Calculated properties

Mo$_2$NbSe$_6$ in Cm / GFN1-xTB (tight binding) / mean atomic volume: 18.7 A^3/atom
Co$_2$Y$_2$Mg$_3$ in Cmmm, neutral Y-on-Co antisite ($\mathrm{Y_{Co}}$), 35 atoms/cell / DFT-r2SCAN / average outward displacement of the defect's nearest neighbors: 0.197 angstrom / maximum displacement of a host atom from its unrelaxed position: 0.342 angstrom
RhBaSbO$_6$ in P312, O-site S ($\mathrm{S_{O}}$), dopant: S, 5.56% / DFT-PBEsol / total spin moment m$_s$ of the cell: 6 μB / maximum local spin moment: 0.926 μB
CaPtSi in Pnma / SevenNet-l3i5 (machine-learned potential) / formation energy: -0.95 eV/atom
Al$_5$Ga$_5$CdO$_{16}$ in Cm, neutral O-site vacancy ($\mathrm{V_{O}}$) (site 1 of 12), 27 atoms/cell / DFT-HSE06 / calculated maximum gap around the Fermi energy: 2.706 eV / calculated E$_{gap}$ (HOMO-LUMO): 2.706 eV
GaIr$_2$CaSi, film, in (100) orientation,, thickness: approx. 8 Å, indexing: ordered cell, substitution: La for outermost Ca / DFT-HSE06 (remark: doubtful) / density of states within about 0.2 eV of the Fermi energy: 0.278 states/eV per atom
Hg$_2$U in P6/mmm / WC / magnetic moment: 1.07 Bohr magnetons per atom
γ′-Co$_3$Ti (3 1 1), 5.3 Å thick / r2SCAN+rVV10 (remark: doubtful: it includes the strain energy of another functional's geometry) / surface energy γ: 2.91 J/m²
Ta2FeB2 in P4/mbm, C substituting for B, 1 in 12 / HSE12 / density of states within about 0.4 eV of the Fermi energy: 0.188 states/eV per atom / spin polarization near E$_F$: -6.35 % / total spin moment m$_s$ of the cell: 14.17 μB / maximum local spin moment: 2.874 μB
NbFeSe2 in P21/c, sheet, 1 layer / r2SCAN+D3(BJ) / energy of cleavage: 0.43 J/m²
MoCo2 in Cmcm / SevenNet-l3i5 (machine-learned potential) / softest optical mode frequency at q = 0 (negative if unstable): 77.10 cm^-1
Mg4IrRhGe2 in P-6m2, (11-20) surface, 6.4 Å film / PET-OMat-S (machine-learned potential) / surface energy γ: 1.06 J/m²
Sb2S3 in P21/c, sheet, 2 layers / r2SCAN+rVV10+SOC / calculated band gap E$_g$: 2.09 eV; vs observed: bulk Sb2S3 (Pnma): band gap 1.78 eV (298 K, direct)
ordered Cd$_{0.25}$Hg$_{0.75}$Se$_{0.25}$S$_{0.75}$ in R3m / Stillinger-Weber (force field) / bulk modulus: 63 GPa
BiIrO$_4$ (0 0 1) in P2$_1$/c, 11.0 Å thick / N12 / E$_{vac}$ − E$_F$: 5.06 eV
BiNiSe (0 0 1) in P2$_1$3, 9.2 Å thick / HISS (remark: doubtful: it includes the strain energy of another functional's geometry) / surface energy γ: 0.45 J/m²
ScAg8 in I4/mmm, (100) surface, 8.6 Å film / optB88-vdW / calculated band gap E$_g$: 0.00 eV
Ga$_2$In$_2$N$_3$As (0 1 0) in Cm, 6.8 Å thick / DFT-r2SCAN / E$_{vac}$ − E$_{CBM}$: 4.37 eV
Cs4Rb4ZnHgBi4 in C2/m / DFT-r2SCAN / electron band mass: 0.25 m0
AgGe$_2$As$_3$ (0 1 0) in Cc, 12.2 Å thick / DFT-HSE06 / E$_{vac}$ − E$_{VBM}$: 4.93 eV
CdZn2O3 in I-4m2 / DFT-PBEsol / calculated E$_{gap}$ (HOMO-LUMO): 0.084 eV
Ta4FeCo in I422, (100) surface, 6.0 Å film / vdW-DF2 / calculated band gap E$_g$: 0.00 eV
Ba2Ge6Te7Se in Cm / DFT-PBEsol (remark: doubtful: the cell and its end members may not have kept one structure) / E$_{mix}$ (ref. BaGe$_3$Se$_4$ and BaGe$_3$Te$_4$, both Pm): 13.54 meV per atom
Sr2Cu4ZnSi3 in P-4m2, neutral Sr interstitial, 30-atom cell / DFT-HSE06 / density of states within about 0.4 eV of the Fermi energy: 0.304 states/eV per atom